{"compound": "tetragonal TaPd", "space_group": "#129", "method": "GGA-PBEsol", "volume [Å³/atom]": 16.1}
{"compound": "tetragonal MgBeZn2O4", "space_group": "#121", "method": "MACE-MPA-0 (machine-learned potential)", "volume [Å³/atom]": 10.8}
{"compound": "rhombohedral HgCd3Se2Te2", "space_group": "#160", "system": "-3% equibiaxial strain in (10-10)", "method": "HSE", "volume [Å³/atom]": 31.2}
{"compound": "LuSe5", "space_group": "Cmcm", "system": "-3% biaxial strain in the (010) plane", "method": "rev-vdW-DF2", "volume [Å³/atom]": 25.4}